We ran DFT (LDA) on tetragonal BaCu<sub>3</sub>Ga<sub>4</sub> [P4/mmm] and found that its D(E) averaged from about 0.2 eV below to about 0.2 eV above E<sub>F</sub> is 0.448 states/eV per atom.

When orthorhombic TaNb<sub>2</sub>C<sub>3</sub> [Immm] (uniaxial [001] strain of -0.75%) is calculated with rev-vdW-DF2, the D(E) averaged from about 0.2 eV below to about 0.2 eV above E<sub>F</sub> is 0.332 states/eV per atom, the energy relative to the unstrained structure is 0.922 meV atom⁻¹ and the applied uniaxial stress (σ > 0 for tension) is -3.668 GPa.